Simulation summary

[DFT (r2SCAN)] orthorhombic Fe5CuAl6 (Cmmm, #65) (remark: metallic, and in good metals electrons carry most of the heat): Pugh ratio (K/G) = 1.72, longitudinal acoustic velocity = 6.65 km s⁻¹, speed of sound (transverse waves) = 3.81 km s⁻¹, mean sound velocity v_m = 4.23 km s⁻¹, Debye temperature = 539 K, minimum phonon thermal conductivity = 1.5 W/m-K